Computed values

r2SCAN meta-GGA gives the (10-10) hexagonal Nb3AsTe3 surface in P6_3/m (Te termination above Nb) an average surface stress (fxx + fyy)/2 (positive in tension) of 0.2 N/m.
r2SCAN+U predicts that the (210) B1 manganese(II) oxide surface (MnO termination above MnO) has a displacement of surface oxygen atoms away from the middle of the slab of -0.08 angstrom and a displacement of surface manganese atoms away from the middle of the slab of -0.11 angstrom.
r2SCAN meta-GGA gives the (11-1) surface of Ba(SCN)2 in C2/c (ending in S over C, from the bulk band edges) an ionisation energy of 6.67 eV.
r2SCAN with HSE06 band edges gives a Eu_Sr center in monoclinic strontium gallate (SrGa2O4) in P2_1 (site 2a at 0.2 0 0.04) an ε(1+/0) − Ev of 2.97 eV and an Ec − ε(1+/0) of 1.84 eV.